Computed values

SCAN0 gives Ba3SrNb2O9 in P-3m1 (-1.5% biaxial strain in the (10-10) plane) a theoretical energy gap of 5.60 eV.